Computed values

Formula, Functional, Remark, Effective work function [eV]
"a-HfSiO4 with a crystalline ZrAlC2 overlayer, with 2 interfacial O atoms per nm²", DFT (r2SCAN), a learned potential made the glass; this method failed its lab check, 3.873